CuY3Se6 [P-1], +2% [001] uniaxial strain by PET-MAD-S 1.6 (machine-learned potential) → energy relative to the unstrained structure 1.728 meV per atom, uniaxial tensile stress (negative in compression) 1.102 GPa
NbTaSrBa3O9 [P3m1], under biaxial strain of +2% in the (0001) plane by r2SCAN → energy relative to the unstrained structure 6.925 meV per atom, average in-plane normal stress (+ tensile, − compressive) 3.678 GPa
Cu3BaO4 [Cmmm], -2.25% [100] uniaxial strain, lateral dimensions fixed by PET-OMat-S (machine-learned potential) → energy relative to the unstrained structure 6.023 meV per atom, uniaxial tensile stress (negative in compression) -5.601 GPa
Pd2Si5GeP4 [P1], -4.5% [010] uniaxial strain by PBEsol → energy relative to the unstrained structure 18.93 meV per atom, uniaxial tensile stress (negative in compression) -7.788 GPa
Zn2Rh3Sb [P-3m1], -0.8% [11-20] uniaxial strain by PBEsol (remark: doubtful: a reported test of magnetic order or of stability may not show what is said of it) → energy relative to the unstrained structure -0.473 meV per atom
GeSb2S4 [R3m], +0.8% biaxial strain in the (0001) plane by rev-vdW-DF2 → energy relative to the unstrained structure 0.769 meV per atom, average in-plane normal stress (+ tensile, − compressive) 0.749 GPa
C12H12N2Te2 [P-1], +3% [001] uniaxial strain, lateral dimensions fixed by PET-OMAD-S+D3(BJ) (machine-learned potential) → energy relative to the unstrained structure 0.583 meV per atom, uniaxial tensile stress (negative in compression) 0.566 GPa
triclinic CaGe2O5, under biaxial strain of +3% in the (010) plane by rigid-ion Morse (force field) (remark: doubtful) → energy relative to the unstrained structure 18.35 meV per atom, average in-plane normal stress (+ tensile, − compressive) 7.922 GPa
ordered Si0.375Ge0.625 [R3m], under biaxial strain of +3% in the (0001) plane by MACE-MPA-0 (machine-learned potential) → energy relative to the unstrained structure 20.03 meV per atom, average in-plane normal stress (+ tensile, − compressive) 4.552 GPa
LaTeO [Cmce], +1% biaxial strain in the (001) plane by SevenNet-l3i5 (machine-learned potential) → energy relative to the unstrained structure 1.650 meV per atom, average in-plane normal stress (+ tensile, − compressive) 1.110 GPa
Al5Cu2NiCoRu [Amm2], -3.6% [001] uniaxial strain by PET-OMat-S (machine-learned potential) → energy relative to the unstrained structure 10.74 meV per atom, uniaxial tensile stress (negative in compression) -7.358 GPa
Cd4Pb6Se4TeS5 [Pm], -4.5% [100] uniaxial strain, lateral dimensions fixed by PBEsol (remark: doubtful: two programs disagree under PBEsol) → energy relative to the unstrained structure 16.88 meV per atom
Zr3NO [R-3], under +1.12% shear between [1-100] and [0001] by MACE-MPA-0 (machine-learned potential) → energy relative to the unstrained structure 0.487 meV per atom, stress in shear 0.944 GPa
tungstenite (tungsten(IV) sulfide) [P6_3/mmc], under +2.4% shear between [1-100] and [0001] by rVV10 → energy relative to the unstrained structure 0.473 meV per atom, stress in shear 0.332 GPa
LaPS [Pnma], +3% uniaxial strain along [100] by PBEsol → energy relative to the unstrained structure 7.683 meV per atom, uniaxial tensile stress (negative in compression) 3.603 GPa
cubic palladium diselenide, under +5.4% shear between [110] and [001] by PBEsol+D3(BJ)-ATM → energy relative to the unstrained structure 3.425 meV per atom, stress in shear 1.328 GPa